Calculated properties

crystal; case; functional; remark; dissociation energy (T = 0 K) [eV]
dissociation of ReO2Cl⁻ into ReO2 and Cl⁻ in the gas phase; -; ωB97M-V//ωB97X-D3(BJ); not checked against measurements; 3.72
gas-phase dissociation SnEt2⁺ → SnEt⁺ + C2H5; -; ωB97M-V//ωB97X-D3(BJ); not checked against measurements; 1.43
gas-phase dissociation Fe(CO)3(NCMe)⁺ → Fe(CO)2(NCMe) + CO⁺; NCMe: acetonitrile; ωB97M-V//ωB97X-D3(BJ); "not checked against measurements; a ground state's spin is unsure"; 9.66
the gas-phase dissociation InCl2(AsH3)⁺ → InCl(AsH3)⁺ + Cl; -; ωB97M-V//ωB97X-D3(BJ); not checked against measurements; 3.42
gas-phase fragmentation [AlCl(NH2)]⁺ → [AlCl]⁺ + NH2; -; ωB97M-V//ωB97X-D3(BJ); not checked against measurements; 4.42
gas-phase dissociation GeCl3(NEt2)⁺ → GeCl3 + NEt2⁺ (rearranged); -; ωB97M-V//ωB97X-D3(BJ); "not checked against measurements; the ion is at best metastable"; -0.13
gas-phase dissociation InBr3(PMe3)⁻ → InBr2(PMe3)⁻ + Br; -; ωB97M-V//ωB97X-D3(BJ); not checked against measurements; 2.31
gas-phase dissociation AlCl2(NEt2)⁻ → AlCl(NEt2) + Cl⁻; -; ωB97M-V//ωB97X-D3(BJ); not checked against measurements; 2.21
gas-phase dissociation AlMe3(CO)⁺ → AlMe3 + CO⁺; -; ωB97M-V//ωB97X-D3(BJ); not checked against measurements; 5.89
dissociation of TaO(OH)2⁻ into Ta(OH)2 and O⁻ in the gas phase; -; ωB97M-V//ωB97X-D3(BJ); "not checked against measurements; a ground state's spin is unsure"; 7.32
loss of F⁺ from gas-phase C5F12⁺ leaving neutral CF3CF2CF2CF2CF2; parent molecule: perfluoropentane; ωB97M-V//ωB97X-D3(BJ); not checked against measurements; 10.92
the gas-phase dissociation CuCp(NMe3)⁺ → Cu(NMe3)⁺ + Cp; -; ωB97M-V//ωB97X-D3(BJ); not checked against measurements; 2.10
gas-phase dissociation NbO(OMe)⁻ → Nb(OMe) + O⁻; -; ωB97M-V//ωB97X-D3(BJ); "not checked against measurements; a ground state's spin is unsure"; 6.99
gas-phase dissociation Ta(NtBu)Br⁻ → Ta(NtBu)⁻ + Br; -; ωB97M-V//ωB97X-D3(BJ); not checked against measurements; 5.21
gas-phase dissociation La(vinyl)Cl2⁺ (rearranged) → La(vinyl)Cl⁺ + Cl; -; ωB97M-V//ωB97X-D3(BJ); not checked against measurements; 2.44
the gas-phase dissociation V(O)H3⁻ → V(O)H2⁻ + H; -; ωB97M-V//ωB97X-D3(BJ); "not checked against measurements; unsure, as CCSD(T) disagrees"; 2.42
reaction BHI2⁺(g, rearranged) → BHI⁺(g) + I(g); -; ωB97M-V//ωB97X-D3(BJ); not checked against measurements; 1.29
gas-phase dissociation AsH2Ph⁺ → AsH2⁺ + Ph; -; ωB97M-V//ωB97X-D3(BJ); not checked against measurements; 3.95
removal of one neutral NH2 fragment from the free Sc(NH2)2⁻ ion to leave Sc(NH2)⁻; -; ωB97M-V//ωB97X-D3(BJ); not checked against measurements; 3.99
gas-phase reaction GeF(OH)3⁻ → Ge(OH)3⁻ + F; -; ωB97M-V//ωB97X-D3(BJ); not checked against measurements; 3.27
gas-phase dissociation Si(OH)2(OEt)2⁺ → Si(OH)2(OEt) + OEt⁺ (rearranged); -; ωB97M-V//ωB97X-D3(BJ); not checked against measurements; 2.09
the gas-phase dissociation InMe(iBu)⁺ → In(iBu) + CH3⁺; -; ωB97M-V//ωB97X-D3(BJ); not checked against measurements; 5.37
the gas-phase dissociation SnF4(NH3)⁺ (in loosely held pieces) → SnF3(NH3)⁺ + F; -; ωB97M-V//ωB97X-D3(BJ); not checked against measurements; 1.80
removal of one neutral CO fragment from the free FeH2(CO)⁻ ion to leave FeH2⁻; -; ωB97M-V//ωB97X-D3(BJ); not checked against measurements; 0.90